We ran DFT-HSE06 on Hg substituting for Zn in Zr4Zn2In5 (space group P2/m) (16.7% Hg) and found that its electronic DOS in a window of about ±0.4 eV centered on the Fermi energy is 0.328 states/eV per atom. When an ultrathin sheet of InCrS$_{3}$ (space group Cmc2$_{1}$) (2-layer stack) is calculated with r²SCAN+rVV10, the cleaving energy is 0.4 J/m2. We ran DFT-HSE06 on a v$_{\mathrm{Rh}}^{0}$ center (site 3 of 3) in Ca$_{2}$Rh$_{4}$Sn$_{3}$Sb (space group P$\bar{4}$m2) (30-atom simulation cell, with respect to the elemental phases) (remark: doubtful: it includes the strain energy of another functional's geometry) and found that its defect formation energy is 1.4 eV. We ran DFT-r2SCAN on CsAgO (space group I4/mmm) and found that its incompressibility is 25 GPa. In the lab, bulk BaIrO3 (9R, C2/m) shows an optical gap of 0.15 eV (single crystal, approximate, gap opening below the 180 K magnetic transition). When the (10-10) surface of BaIrO3 (space group P63mc) (9.9 Å film) is calculated with HISS (remark: doubtful), the calculated direct gap E$_{g}$,dir is 0.846 eV. We ran HISS on the (001) Co$_{8}$Ga surface (space group I4/mmm) (slab thickness = 5.2 Å) (remark: doubtful: it includes the strain energy of another functional's geometry) and found that its surface energy is 1.3 J/m2. We ran DFT-HSE06 on the (100) Fe$_{6}$Ga$_{2}$Al surface (space group C2/m) (slab thickness = 7.9 Å) and found that its largest local magnetic moment (spin contribution) is 3.278 Bohr magnetons. We ran DFT-HSE06 on the (11$\bar{2}$0) Mn$_{4}$AlC$_{2}$As surface (space group P$\bar{6}$m2) (slab thickness = 7.3 Å) and found that its calculated bandgap is 0.0 eV. When SiSnBi (space group Cm) is calculated with DFT-PBEsol, the cell volume per atom is 24 Å³ per atom. We ran DFT-PBEsol on FeCuSbAsO6 (space group R3) and found that its formation energy is -1.1 eV per atom. When a Bi$_{\mathrm{Sb}}$ center in CsSnSb (space group P3m1) (site fraction 1/9) is calculated with SCAN+rVV10 (remark: doubtful: it includes the strain energy of another functional's geometry), the substitution energy is 0.1 eV. We ran DFT-PBEsol on a Ga$_{\mathrm{Sn}}$ center (next to 3 Se and 3 Te) in Pb$_{5}$Sn$_{2}$Se$_{2}$Te$_{5}$ (space group Cm) (site fraction 1/6) and found that its substitution energy is 0.6 eV. When an ultrathin sheet of MgPb$_{2}$I$_{6}$ (space group C2/m) (1-layer-thick film) is calculated with HSE06+D3, the VBM depth below vacuum is 6.7 eV. We ran DFT-HSE06 on a v$_{\mathrm{Rh}}^{0}$ center (next to 4 Ni and 8 Rh) in Rh$_{4}$Ni (space group I4/mmm) (simulation box of 25 atoms) and found that its electronic DOS in a window of about ±0.4 eV centered on the Fermi energy is 0.903 states/eV per atom. When a v$_{\mathrm{Ni}}^{0}$ center in WNi$_{2}$ (space group Immm) (simulation box of 27 atoms) is calculated with DFT-r2SCAN, the average outward displacement of the defect's nearest neighbors is -0.015 angstrom and the maximum atomic displacement in the host lattice is 0.091 angstrom. We ran N12 on Yb$_{3}$Cu$_{4}$Si$_{4}$ (space group C2/m) and found that its electronic DOS in a window of about ±0.4 eV centered on the Fermi energy is 0.491 states/eV per atom. When the (010) Ag$_{2}$CuZn$_{3}$ surface (space group Cmmm) (slab thickness = 19.0 Å) is calculated with HSE12 (remark: doubtful: it includes the strain energy of another functional's geometry), the surface energy is 1.1 J/m2. When an As$_{\mathrm{Se}}$ center (site 2 of 2) in Tl$_{2}$Se$_{3}$ (space group P$\bar{1}$) (site fraction 1/18) is calculated with DFT-r2SCAN, the total spin magnetic moment of the cell is 0.999 Bohr magnetons and the largest local magnetic moment (spin contribution) is 0.260 Bohr magnetons. When a sheet of ScPS4 (space group P-1) (2 layers) is calculated with r²SCAN+D3(BJ), the VBM depth below vacuum is 6.7 eV. When the (11$\bar{2}$0) BaPd$_{2}$Au surface (space group R$\bar{3}$m) (slab thickness = 4.6 Å) is calculated with DFT-r2SCAN, the electronic DOS in a window of about ±0.2 eV centered on the Fermi energy is 0.511 states/eV per atom. We ran DFT-r2SCAN on a P$_{\mathrm{Ga}}^{0}$ center (site 3 of 7) in Ga$_{7}$AlP$_{7}$As (space group Cm) (32-atom simulation cell, with respect to the elemental phases) (remark: doubtful) and found that its defect formation energy is 3.0 eV. We ran DFT-PBEsol on the (110) surface of Hf3RuPd2 (space group P4/mmm) (6.8 Å film) and found that its surface energy is 1.8 J/m2. When In2AlBSb4 (space group Cm) is calculated with PET-OMAD-S (machine-learned potential), the elastic Debye temperature θ$_{D}$ is 223.7 K. We ran r²SCAN+SOC on a Ge$_{\mathrm{Ga}}$ center in Ti$_{10}$Ga$_{6}$C (space group P$\bar{3}$1m) (site fraction 1/18) and found that its electronic DOS in a window of about ±0.4 eV centered on the Fermi energy is 0.836 states/eV per atom. We ran BEEF-vdW on a v$_{\mathrm{In}}^{0}$ center (site 2 of 5) in In$_{5}$GaAs$_{2}$Sb$_{4}$ (space group Pm) (simulation box of 24 atoms) and found that its electronic DOS in a window of about ±0.4 eV centered on the Fermi energy is 0.450 states/eV per atom. When the (11$\bar{2}$0) FeCo$_{3}$Pd$_{2}$ surface (space group P$\bar{3}$m1) (slab thickness = 7.8 Å) is calculated with DFT-r2SCAN, the surface energy is 1.9 J/m2. When the (110) ordered RuGe$_{0.5}$Sn$_{0.5}$ surface (space group P4/mmm) (slab thickness = 4.4 Å) is calculated with v2-sregTM, the electronic DOS in a window of about ±0.2 eV centered on the Fermi energy is 1.068 states/eV per atom. When a Ru$_{\mathrm{Ir}}$ center in LaIr$_{2}$CoAl$_{4}$ (space group R$\bar{3}$m) (site fraction 1/8) is calculated with DFT-HSE06, the substitution energy is 1.0 eV. We ran DFT-PBEsol on In substituting for Ca in CaRuO3 (space group P6322) (1 in 6) and found that its electronic DOS in a window of about ±0.4 eV centered on the Fermi energy is 0.553 states/eV per atom. We ran DFT-r2SCAN on ordered CdS$_{0.5}$Se$_{0.5}$ (space group I$\bar{4}$2d) and found that its cell volume per atom is 27 Å³ per atom. We ran sX-LDA on a sheet of SbAsTe3 (space group Pnma) (1 layer) and found that its VBM depth below vacuum is 5.1 eV. We ran DFT-PBEsol on an ultrathin sheet of CrPS$_{3}$Te and found that its unit cell dimension a is 7.479 angstrom, its unit-cell edge length b is 11.69 angstrom and its out-of-plane distance between the outermost atoms is 3.556 angstrom.